## Ti2NbO6 [No. 162]
r²SCAN results
strain at the best simple match to SrTiO3(111) that keeps its symmetry: 4.11 %

## Bi2ScO6 [No. 150]
r²SCAN results
strain at the best simple match to SrTiO3(111) that keeps its symmetry: 3.26 %